{"formula": "Ba₃Sr₃S₂Se₄", "sg": "C2, No. 5", "xc": "r2SCAN+D3(BJ)+SOC", "volume per atom [Å³ per atom]": 32.1}
{"formula": "BeZnPb₂Sb₃P", "sg": "P1, No. 1", "xc": "PET-OMat-S (machine-learned potential)", "volume per atom [Å³ per atom]": 29.4}
{"formula": "Ni7Ag", "sg": "Fm-3m", "xc": "MACE-MPA-0 (machine-learned potential)", "ΔEf [eV/atom]": 0.16}
{"formula": "Fe3PbSi2", "sg": "P-6m2", "xc": "MACE-MPA-0 (machine-learned potential)", "Hill shear modulus [GPa]": 43.73, "Hill Young's modulus EH [GPa]": 118.0, "c11 [GPa]": 229.7, "c12 [GPa]": 118.6, "c13 [GPa]": 62.71, "c33 [GPa]": 226.9}